{"formula": "MoSe₄W", "sg": "Pmmn", "case": "2D sheet, number of layers: 4", "xc": "PBE+D3(BJ)", "average nearest-neighbor distance ⟨dNN⟩ [Å]": 2.532, "distance between the outermost atomic planes [Å]": 22.57, "mean layer spacing [Å]": 6.402}
{"formula": "GePt₂Si", "case": "film, in (010) orientation,, roughly 12 angstroms thick, using the ordered phase's crystallographic axes", "xc": "PBEsol", "D(E) averaged from about 0.2 eV below to about 0.2 eV above EF [states/eV per atom]": 0.454}
{"formula": "Ga₃InS₆", "sg": "R3", "case": "neutral native In interstitial, 30-atom cell, chemical potentials of the pure elements", "xc": "r2SCAN", "remark": "doubtful", "defect formation energy [eV]": 1.7}
{"formula": "Hg₂SeTe", "sg": "R3m", "xc": "PBE", "remark": "doubtful: it includes the strain energy of another functional's geometry", "formation energy per atom [eV per atom]": -0.2}
{"formula": "CoFeNi", "sg": "Imm2", "case": "(010) slab, slab thickness = 5.3 Å", "xc": "PBEsol", "net spin moment [μB/atom]": 1.8}
{"formula": "GeSSe₃Sn", "sg": "Pm", "xc": "PBE+D3(BJ)", "V/N [Å³ per atom]": 23}
{"formula": "Mg6Zn2Te7Se", "sg": "Imm2", "xc": "optB88-vdW", "theoretical band gap [eV]": 0.4}
{"formula": "Ga4AlAs5", "sg": "I-4", "case": "(100) surface, 18.0 Å film", "xc": "PBEsol", "theoretical minimum direct energy gap [eV]": 1.017, "measured": "Al0.2Ga0.8As (alloy, F-43m): band gap 1.76 eV (film, low temperature, -400 mV bias, photocurrent onset)"}
{"formula": "GaGe₂SbTe₅", "sg": "P3m1", "case": "neutral Ga on the Ge site (site 1 of 2), 36-atom cell, chemical potentials of the pure elements", "xc": "vdW-DF-cx", "remark": "doubtful: it includes the strain energy of another functional's geometry", "defect formation energy [eV]": -0.2}
{"formula": "Ge₃S₄Se₄Si", "sg": "P1", "xc": "r²SCAN0", "theoretical widest band gap in the vicinity of the Fermi level [eV]": 3.208, "theoretical E_LUMO − E_HOMO [eV]": 3.208}
{"formula": "GeO₆Si₂", "sg": "C2", "case": "neutral Si on the Ge site, 36-atom cell, chemical potentials of the pure elements", "xc": "PET-OMat-S (machine-learned potential)", "defect formation energy [eV]": -3.6}
{"formula": "CdHgS₃Zn", "sg": "P3m1", "case": "substitutional Cu impurity at the Zn site, 1 in every 4, with +2% equibiaxial strain parallel to (0001) in the ordered crystal's frame", "xc": "PBE", "ΔE_sub [eV]": 1.7}